Calculated properties

Within r2SCAN+rVV10, the reaction Si-CH3 + H2 → Si-H + CH4 of one molecule with one Si-CH3 bond in organosilica glass (SiCOH) with Si:CH3 = 3:1 (model composition Si30C10O55H30) (one bond picked for low TS energy, initial length 1.84 Å, attacked Si coordination: 3 O + 1 C, leaving C coordination: 3 H + 1 Si (109°, 110°, 115° to the bond), values for the product) (remark: the glass is a bond-switching model) is found to have a d(Si–H) between the attacked atom and the attacking atom from the molecule of 1.47 Å.